β-silicon nitride, nearest-neighbor C_Si–B_Si pair, q = +1, point group Cs
functional: PBEsol at r²SCAN's lattice
remark: further local modes may be missing
interatomic distance d_C–N from the defect C, averaged over 3 adjacent N atoms: 1.391 Å
interatomic distance d_B–N from the defect B, averaged over 4 adjacent N atoms: 1.572 Å